{"compound": "3C-SiC", "space_group": "F-43m", "system": "Sb on Si's site", "method": "r²SCAN with HSE06 band edges", "remark": "a further charge may be stable; this method missed its lab check", "most positive stable charge [e]": 1, "lowest stable net charge [e]": 0.00}
{"compound": "anatase TiO2", "space_group": "I41/amd", "system": "interstitial B", "method": "r²SCAN with HSE06 band edges", "remark": "a lower state may be missing", "most positive stable charge [e]": 3, "lowest stable net charge [e]": 0.00}
{"compound": "sinoite (disilicon dinitride oxide)", "system": "Re at the Si position (Re_{Si})", "method": "DD-RSH-CAM", "remark": "a charge may not be stable; the carriers may be the host's own", "most positive stable charge [e]": 3}
{"compound": "beta-silicon nitride", "system": "interstitial Ti (Ti_{i})", "method": "r²SCAN with HSE06 band edges", "remark": "a lower state may be missing; a further charge may be stable; a charge may not be stable; the carriers may be the host's own", "most positive stable charge [e]": 3}
{"compound": "diamond (carbon)", "system": "substitutional K impurity (K_{C})", "method": "r²SCAN with HSE06 band edges", "remark": "a further charge may be stable", "most positive stable charge [e]": 1, "lowest stable net charge [e]": -2}
{"compound": "gamma-InSe", "space_group": "R3m", "system": "Sb on Se's site, on the 3a site with 3 In neighbours at a mean 2.65 Å", "method": "r²SCAN+rVV10 with HSE06 band edges", "remark": "this method missed its lab check", "most positive stable charge [e]": 0.00, "lowest stable net charge [e]": -1}
{"compound": "GeSi3", "space_group": "P-4m2", "system": "Y on Ge's site, an ordered alloy", "method": "hybrid DFT (HSE06)", "remark": "a further charge may be stable; this method missed its lab check", "most positive stable charge [e]": 0.00, "lowest stable net charge [e]": -1}
{"compound": "wurtzite cadmium selenide", "space_group": "P6_3mc", "system": "B at the Cd position (B_{Cd})", "method": "DD-RSH-CAM", "remark": "this method missed its lab check", "most positive stable charge [e]": 1, "lowest stable net charge [e]": 0.00}
{"compound": "bixbyite indium sesquioxide", "space_group": "Ia-3", "system": "Ag at the In position (Ag_{In}), on the 24d site with 6 O neighbours at a mean 2.19 Å", "method": "DD-RSH-CAM", "remark": "the carriers may be the host's own; a charge may not be stable", "most positive stable charge [e]": 2}
{"compound": "ZnInGaO4", "space_group": "R3m", "system": "interstitial Li", "method": "hybrid DFT (HSE06)", "remark": "a lower state may be missing; this method missed its lab check", "most positive stable charge [e]": 1, "lowest stable net charge [e]": 0.00}
{"compound": "Cu2O", "space_group": "Pn-3m", "system": "H on O's site", "method": "r²SCAN with HSE06 band edges", "remark": "this method missed its lab check", "most positive stable charge [e]": 1, "lowest stable net charge [e]": -1}
{"compound": "rhombohedral antimony tritelluride", "space_group": "R-3m", "system": "interstitial C (C_{i})", "method": "DD-RSH-CAM", "remark": "a lower state may be missing; this method missed its lab check", "most positive stable charge [e]": 0.00, "lowest stable net charge [e]": -2}
{"compound": "rutile germanium oxide", "system": "P at the Ge position (P_{Ge})", "method": "DD-RSH-CAM", "remark": "a further charge may be stable; this method missed its lab check", "most positive stable charge [e]": 1, "lowest stable net charge [e]": 0.00}
{"compound": "zinc-blende GaAs", "space_group": "F-43m", "system": "interstitial K", "method": "DD-RSH-CAM", "remark": "a lower state may be missing; this method missed its lab check", "most positive stable charge [e]": 1, "lowest stable net charge [e]": 0.00}
{"compound": "beta-molybdenum disilicide", "space_group": "P6_222", "system": "interstitial Fe (Fe_{i})", "method": "DD-RSH-CAM", "remark": "a lower state may be missing; a charge may not be stable; this method missed its lab check", "most positive stable charge [e]": 0.00, "lowest stable net charge [e]": -1}
{"compound": "an adatom of Ti on free-standing monolayer GaSe", "method": "dielectric-dependent range-separated hybrid r²SCAN", "stable charge state, max. [e]": 2, "lower end of the range of stable charges [e]": -1}